Calculated properties

- CsRbMg2Sb2 in P4mm: r2SCAN+rVV10 conduction-band effective mass 0.30 mₑ
- LuBiO4 in C2/c: r2SCAN meta-GGA conduction-band effective mass 0.29 mₑ
- CsPbP in R3m: TASK conduction-band effective mass 0.22 mₑ
- SrCaMgH6 in P3m1, 1 + 1 superlattice: DFT (PBEsol) (remark: doubtful) conduction-band effective mass 0.45 mₑ
- Rb$_2$ZrI$_3$Br$_3$ in R$\bar{3}$m, superlattice period 2 + 2: DFT (PBEsol) (remark: doubtful) conduction-band effective mass 1.16 mₑ
- Ca$_2$Sn$_4$Se$_3$S$_3$ in P2/m, superlattice period 1 + 1: r2SCAN meta-GGA conduction-band effective mass 0.22 mₑ
- CuSiAsS in R3m: r2SCAN meta-GGA conduction-band effective mass 0.25 mₑ
- MgGeSbAs in I2$_1$2$_1$2$_1$, superlattice period 3 + 3: HSE06 hybrid DFT conduction-band effective mass 0.09 mₑ
- GdLuO$_3$ in P$\bar{3}$m1, superlattice period 2 + 2: MVS conduction-band effective mass 1.13 mₑ
- MgZn$_3$Hg$_2$Te$_2$Se$_4$ in Cm: r2SCAN meta-GGA conduction-band effective mass 0.09 mₑ
- MnWO4 in P2/c: HSE06 hybrid DFT (remark: not the ground state) conduction-band effective mass 2.09 mₑ
- SrLiSbTe$_3$ in P2$_1$/m: AM05 conduction-band effective mass 0.18 mₑ
- LaYAu$_2$O$_4$ in P$\bar{6}$m2, superlattice period 2 + 2: mBJ conduction-band effective mass 0.69 mₑ
- SrMg$_2$P$_2$ in I4/mmm: DFT (PBEsol) conduction-band effective mass 0.27 mₑ
- Ga$_4$Se$_4$TeS in Pmm2, superlattice period 2 + 2: DFT (PBEsol) (remark: doubtful) conduction-band effective mass 0.44 mₑ
- Ba2CuAs in Fm-3m: DFT (PBEsol) (remark: doubtful: the gap is so narrow that the bands may be inverted) conduction-band effective mass 0.12 mₑ